* orthorhombic KNiBr$_3$ (Pnma): r2SCAN+rVV10 theoretical density 4.36 g/cm3, energy relative to competing phases 9 meV per atom, crystal binding energy relative to isolated atoms 3.26 eV atom⁻¹
* cubic LaNiBi (F-43m): hybrid DFT (HSE06) calculated electronic band gap 0.55 eV
* trigonal Cs$_3$NiCoO$_5$ (P3m1): DFT (r2SCAN) calculated lowest direct bandgap 1.36 eV
* orthorhombic BaCaZn$_2$ (Pmmn): DFT (r2SCAN) theoretical density 3.94 g/cm3, energy relative to competing phases 47 meV per atom, crystal binding energy relative to isolated atoms 1.96 eV atom⁻¹, total DOS at the Fermi energy 0.87 per eV per atom